## Si (silicon), defect pair of a substitutional Zn impurity and a substitutional Te impurity, charge +1, spin 1/2, about Cs symmetry, nucleus: Si with 1 Zn at 2.32 Å and 3 Si at 2.34 Å, 4.04 Å from the atom with the most spin
PBEsol on HSE06 geometries results
remark: probably depends on the cell's size; rough, as it's sensitive to the k-mesh; the isotropic part lacks core polarization
isotropic hyperfine interaction with the ²⁹Si nucleus: 4.50 MHz
silicon-29 dipolar hyperfine coupling constant (A∥ − A_iso)/2: -1.27 MHz

## 4H-SiC (P63mc), Ge on Si's site next to vanadium (V, which isn't a vacancy) on Si's site, 4H polytype, charge 0, spin 1/2, on the hexagonal site of Si and the quasi-cubic site of Si, about Cs symmetry, nucleus: Si with 4 C at 1.87 to 1.89 Å, 3.05 Å from the atom with the most spin, mean of 2 alike
DD-PBE0 on HSE06 geometries results
remark: the isotropic part lacks core polarization
isotropic hyperfine interaction with the ²⁹Si nucleus: -29.9 MHz
silicon-29 dipolar hyperfine coupling constant (A∥ − A_iso)/2: -1.63 MHz

## zircon (ZrSiO4), defect pair of a Si vacancy and F incorporated on the O sublattice, charge 0, spin 1/2, about Cs symmetry, nucleus: Si with 4 O at 1.62 to 1.63 Å, 3.38 Å from the atom with the most spin
PBEsol on HSE06 geometries results
remark: the isotropic part lacks core polarization
isotropic hyperfine interaction with the ²⁹Si nucleus: 0.40 MHz
silicon-29 dipolar hyperfine coupling constant (A∥ − A_iso)/2: -0.35 MHz

## beta-Si3N4 (P63/m), interstitial Rh, charge +2, spin 1/2, about Ci symmetry, nucleus: Si with 4 N at 1.70 to 1.78 Å, 2.84 Å from the atom with the most spin, mean of 2 alike
PBEsol on HSE06 geometries results
remark: the isotropic part lacks core polarization
isotropic hyperfine interaction with the ²⁹Si nucleus: 3.31 MHz
silicon-29 dipolar hyperfine coupling constant (A∥ − A_iso)/2: -0.54 MHz

## hafnon (hafnium silicate), Ti incorporated on the Hf sublattice, charge -2, spin 1, about Cs symmetry, nucleus: Si with 4 O at 1.60 to 1.63 Å, 3.53 Å from the atom with the most spin
r2SCAN on HSE06 geometries results
remark: the isotropic part lacks core polarization
isotropic hyperfine interaction with the ²⁹Si nucleus: -4.29 MHz
silicon-29 dipolar hyperfine coupling constant (A∥ − A_iso)/2: 0.40 MHz

## alpha-quartz SiO2 (P3221), Ga on Si's site next to interstitial Cu, charge -1, spin 1/2, about C1 symmetry, nucleus: Si with 4 O at 1.64 to 1.72 Å and 1 Cu at 2.34 Å, 2.34 Å from the atom with the most spin
HSE06 hybrid DFT results
remark: this charge is never the stable one; the isotropic part lacks core polarization
isotropic hyperfine interaction with the ²⁹Si nucleus: -300 MHz
silicon-29 dipolar hyperfine coupling constant (A∥ − A_iso)/2: -21.1 MHz

## θ-Al2O3 (C2/m), Mg on Al's site next to Si on Al's site, charge -1, spin 1/2, on the Al site with 4 O at a mean 1.77 Å and the Al site with 6 O at a mean 1.93 Å, about C1 symmetry, nucleus: Si with 4 O at 1.68 to 1.77 Å, part of the defect and with the most spin
HSE06 hybrid DFT results
remark: this charge is never the stable one; the isotropic part lacks core polarization
isotropic hyperfine interaction with the ²⁹Si nucleus: -666 MHz
silicon-29 dipolar hyperfine coupling constant (A∥ − A_iso)/2: -36.5 MHz